First-principles data

When substitutional niobium on the molybdenum site in 3R-molybdenum(IV) telluride (Δμ at the growth limit of lowest defect ΔH_f) is calculated with r2SCAN+rVV10 with HSE06 band edges, the formation energy with Fermi level in mid gap is -0.21 eV.

When a (111)-oriented surface of NbCoRuZn [F-43m, #216] (a half layer of Co termination above Nb) is calculated with r2SCAN, the work function is 3.96 eV.

When a selenium vacancy defect in CdGa4As4Se [R3m, #160] is calculated with r2SCAN with HSE06 band edges, the emission width at 300 K (hole capture at charge -1) is 0.23 eV.

When F on Te's site in RuAsTe [P21/c] (in the growth that favours it most) is calculated with r2SCAN with HSE06 band edges (remark: further charges may be stable), the formation energy with Fermi level at valence band top (charge +1) is 0.96 eV, the formation energy with Fermi level at valence band top (charge 0) is 2.31 eV and the formation energy with Fermi level at valence band top (charge -1) is 3.76 eV.

When a (001)-oriented surface of sodium hemiphosphate [P21/c, #14] (H (out of HO2) termination above O (out of PO), H, O, P (out of PO), 2 O (out of HO2) and HO2, from the bulk band edges) is calculated with r2SCAN, the ionization potential is 7.46 eV.

We ran r2SCAN+rVV10 on TlHgBr3 [P21/m, #11] and found that its calculated layer band gap is 2.41 eV, its calculated layer least direct gap is 2.67 eV and its calculated layer band gap with spin-orbit coupling is 2.35 eV.

When a (010)-oriented surface of scandium sesquiselenide [Fddd, #70] (Sc2Se3 termination above Sc2Se3, from the bulk band edges) is calculated with r2SCAN, the electron affinity is 4.51 eV.

We ran r2SCAN with HSE06 band edges on Tm on Mg's site in Mg2SnS4 [Pnma] (site 4c at 0.23 0.25 0.5, in the growth that favours it most) (remark: further charges may be stable) and found that its formation energy with Fermi level at valence band top (charge +1) is -1.48 eV and its formation energy with Fermi level at valence band top (charge -1) is 4.19 eV.